Calculated properties

a 5-layer stack of MoS2 in AbA CaC AbA BcB CaC stacking (bottom-up stacking notation, uppercase anions) was studied in LDA (remark: not checked against measurements), where its E_VBM − E_vac (top side) equals -5.536 eV and its CB edge position vs. top vacuum level equals -4.774 eV. a 5-layer stack of BN in Ab Ca Ab Ca Ab stacking (bottom-up stacking notation, uppercase anions) was studied in rev-vdW-DF2 with spin-orbit coupling (remark: not checked against measurements), where its valence-band maximum (VBM) at K vs. vacuum above the slab equals -5.945 eV, its VBM weight on layer 1 from the bottom equals 0.00 %, its VBM weight on layer 2 from the bottom equals 50 %, its VBM weight on layer 3 from the bottom equals 0.00 %, its VBM weight on layer 4 from the bottom equals 50 % and its VBM weight on layer 5 from the bottom equals 0.00 %. Within r2SCAN+rVV10, a 5-layer stack of WSe2 in AbA CaC AbA BaB AbA stacking (sites lettered from the bottom, anions in capitals) (remark: not checked against measurements) is found to have a VBM at Γ relative to the vacuum level above of -5.078 eV, a VBM weight on layer 1 from the bottom of 4 %, a VBM weight on layer 2 from the bottom of 19 %, a VBM weight on layer 3 from the bottom of 38 %, a VBM weight on layer 4 from the bottom of 32 % and a VBM weight on layer 5 from the bottom of 7 %. Within rev-vdW-DF2 with spin-orbit coupling, a 3-layer stack of H-MoTe2 in AbA CaC AcA stacking (bottom-up stacking notation, uppercase anions) (remark: not checked against measurements) is found to have a valence-band maximum (VBM) at K vs. vacuum above the slab of -4.897 eV, a VBM weight on layer 1 from the bottom of 98 %, a VBM weight on layer 2 from the bottom of 2 %, a VBM weight on layer 3 from the bottom of 0.00 %, a conduction band edge at a fraction 0.60 of the path from Γ to K with respect to the vacuum level above the slab of -4.103 eV and a fraction of the CBM probability density in layer 1 from the bottom of 16 %. Within HSE06 on r2SCAN+rVV10 geometries, a 4-layer stack of InSe in AbbA BccB AbbA BccB stacking (bottom-up stacking notation, uppercase anions) (remark: not checked against measurements) is found to have a VBM relative to the vacuum level above (at 0.11 of the way from Γ to K) of -5.927 eV, a VBM weight on layer 1 from the bottom of 14 %, a VBM weight on layer 2 from the bottom of 35 %, a VBM weight on layer 3 from the bottom of 36 %, a VBM weight on layer 4 from the bottom of 15 % and a conduction band minimum at Γ relative to the top vacuum level of -4.421 eV. a bilayer of α-In2Se3-type Ga2Se3 (fourfold side down) on α-In2Se3-type Ga2Se3 (fourfold side up) in AcBbA CbBaC stacking (bottom-up stacking notation, uppercase anions) was studied in rev-vdW-DF2 (remark: not checked against measurements), where its E_VBM − E_vac (top side) equals -6.172 eV and its CB edge position vs. top vacuum level equals -5.489 eV. MoSe2 (4 layers, AbA BcB CaC BcB from bottom to top) (bottom-up stacking notation, uppercase anions) was studied in rev-vdW-DF2 (remark: not checked against measurements), where its E_VBM − E_vac (top side) equals -5.212 eV and its CB edge position vs. top vacuum level equals -4.277 eV. Within optB86b-vdW, a bilayer of α-In2Se3 (fourfold side up) on α-In2Se3 (fourfold side down) in AbBcA BaCcB stacking (at -1% biaxial strain, sites lettered from the bottom, anions in capitals) (remark: not checked against measurements; a layer's own planes slip at some shifts, so it may keep its form only by symmetry) is found to have an E_VBM − E_vac (top side) of -5.123 eV and a CB edge position vs. top vacuum level of -4.575 eV. 3L-WS2 with AbA/BaB/AbA stacking order (bottom-up stacking notation, uppercase anions) was studied in rev-vdW-DF2 with spin-orbit coupling (remark: not checked against measurements), where its VBM at Γ relative to the vacuum level above equals -5.437 eV, its VBM weight on layer 1 from the bottom equals 21 %, its VBM weight on layer 2 from the bottom equals 58 %, its VBM weight on layer 3 from the bottom equals 21 %, its conduction band edge at a fraction 0.53 of the path from Γ to K with respect to the vacuum level above the slab equals -4.306 eV and its fraction of the CBM probability density in layer 1 from the bottom equals 16 %. Within PBEsol with spin-orbit coupling, monolayer SnTe (SnS type) (biaxial strain ε = -1%, relaxation started from a polar configuration) (remark: not checked against measurements; it has no polar well) is found to have a VBM relative to the vacuum level above (at 0.80 of the way from Γ to Y) of -3.821 eV and a conduction band minimum relative to the vacuum above (at 0.80 of the way from Γ to X) of -3.459 eV. Within rev-vdW-DF2 with spin-orbit coupling, a stack of MoSe2, WSe2 and WSe2 (bottom to top) in AbA CaC BcB stacking (sites lettered from the bottom, anions in capitals, strained to a common lattice) (remark: not checked against measurements) is found to have a valence-band maximum (VBM) at K vs. vacuum above the slab of -5.043 eV, a VBM weight on layer 1 from the bottom of 0.00 %, a VBM weight on layer 2 from the bottom of 99 %, a VBM weight on layer 3 from the bottom of 1 %, a conduction band edge at a fraction 0.56 of the path from Γ to K with respect to the vacuum level above the slab of -4.051 eV and a fraction of the CBM probability density in layer 1 from the bottom of 31 %. Within HSE06 on r2SCAN+rVV10 geometries, the AbC/AcB structure of antiparallel (AP) bilayer SnS2 (ε_xx = ε_yy = -2%, atomic planes listed from the bottom, A/B/C for anions and a/b/c for cations) (remark: not checked against measurements) is found to have a valence band maximum at 0.27 of the way from Γ to M relative to the upper vacuum level of -7.202 eV, a VBM weight on layer 1 from the bottom of 52 %, a VBM weight on layer 2 from the bottom of 48 %, a M-valley conduction band edge E_c relative to the vacuum level on the upper side of -4.924 eV, a fraction of the CBM probability density in layer 1 from the bottom of 42 % and a fraction of the CBM probability density in layer 2 from the bottom of 57 %.